Calculated properties

crystal, space group, system, functional, remark, result
Ti2N, P42/mnm, "Zr migration by the vacancy mechanism, on Ti's site, paired with a vacancy of Ti", r²SCAN, -, magnetic moment of Zr (at the transition state) 0 μB; relaxation volume (at the transition state) 3.9 Å³; shortest Zr-N distance (at the transition state) 2.12 Å
Ti5Si3, P63/mcm, "Zr migration by the vacancy mechanism, on Ti's site, paired with a vacancy of Ti", r²SCAN, a structure wasn't relaxed in its final electronic state, magnetic moment of Zr (in the lowest state) 0 μB; relaxation volume (in the lowest state) -0.1 Å³; shortest Zr-Si distance (in the lowest state) 2.64 Å; shortest Zr-Ti distance (in the lowest state) 3.16 Å